First-principles data

r2SCAN+D3(BJ)-ATM predicts that Na2SrBr4 (C2/m) has a formation energy of -2.19 eV/atom.